Calculated properties

α-Al2O3 (0001) (hydroxylated, bridging OH: 15.3 nm⁻²), Al atom (bonded to 3 H and N, and to O of the surface) of intact adsorbed AlH3(NMe3), surface coverage 0.73 nm⁻²; r2SCAN ΔSCF on r2SCAN+rVV10 geometries (remark: its lab check passed, but had no case like this); Al 2p3/2 core-level shift with respect to the substrate line -0.12 eV; initial-state contribution to the substrate-referenced aluminum 2p3/2 binding-energy shift 0.01 eV; final-state component of the Al 2p3/2 CLS (referenced to the substrate line) -0.13 eV
AlN(0001) with 75% F coverage relative to the top-layer Al sites, surface Al atom (bonded to F and 3 N; 1.7 Å below the adsorbate-free surface's top heavy atom) beside intact adsorbed acetic acid, surface coverage 1.00 nm⁻²; PBEsol ΔSCF on r2SCAN+rVV10 geometries (remark: its lab check passed, but had no case like this; the slab has an unscreened polarization field; the slab's own field lowers the top's lines by roughly 0.55 eV against the substrate's; a bond of the surface opens); Al 2p3/2 core-level shift with respect to the substrate line -0.31 eV